{"formula": "NaMgGa(SO4)3", "sg": "R3c", "xc": "r2SCAN meta-GGA", "zz component of the Na electric-field-gradient tensor in its principal axis system [×10²¹ V/m²]": -0.99, "Na quadrupolar asymmetry parameter η_Q": 0.00, "magnitude of C_Q(Na) [MHz]": 2.49, "highest nuclear quadrupole resonance frequency of sodium [MHz]": 1.24, "zz component of the Mg electric-field-gradient tensor in its principal axis system [×10²¹ V/m²]": 0.191, "Mg quadrupolar asymmetry parameter η_Q": 0.00}
{"formula": "infinite-layer barium cuprate", "xc": "HSE06 hybrid DFT", "computed band gap [eV]": 1.71}
{"formula": "EuSbO4", "sg": "P21/c", "xc": "r2SCAN shifted to the HSE06 gap", "589 nm index of refraction with vibration direction approximately normal to (100)": 1.92, "589 nm refractive index for polarization 4° off the c-axis": 1.99, "real part of the refractive index for E ∥ b at 589 nm": 2.00}
{"formula": "Mn4CrO8", "sg": "C2/m", "xc": "HSE06 hybrid DFT", "computed direct band gap [eV]": 2.46}
{"formula": "TiP4O12", "sg": "C2/c", "xc": "r2SCAN meta-GGA", "nearest-neighbour P–O distance [Å]": 1.45, "nearest-neighbour Ti–O distance [Å]": 1.90}
{"formula": "CuMnTeSe", "sg": "R3m", "xc": "HSE06 hybrid DFT", "computed band gap [eV]": 0.00}
{"formula": "Cu2TiSe3", "sg": "P21/m", "xc": "r2SCAN+rVV10", "ratio of bulk modulus to shear modulus": 1.82, "longitudinal speed of sound [km s⁻¹]": 3.24, "transverse elastic wave velocity v_t [km s⁻¹]": 1.83, "average sound velocity [km s⁻¹]": 2.03, "Debye temperature [K]": 222, "amorphous limit of the lattice thermal conductivity [W/m·K]": 0.52}
{"formula": "LiEuAs", "sg": "Pnma", "xc": "r2SCAN meta-GGA", "density of electronic states at ε_F [per eV per atom]": 0.13}